r2SCAN with semicore states predicts that an In atom (bonded to 5 O at 2.11 to 2.27 Å) in amorphous In-Ga-Zn-O (In:Ga:Zn = 2:1:1) (defect-free, melt-quenched sample 5) (remark: such values missed their lab check, which had only other elements; a learned potential made the glass) has a quadrupole coupling C_Q of ¹¹⁵In of 272 MHz.